Calculated properties

Q: What does DFT-r2SCAN give for monoclinic zinc gallium hafnium nitride (ZnGa5HfN7) (Cm)?
A: The calculated lowest direct bandgap is 1.63 eV.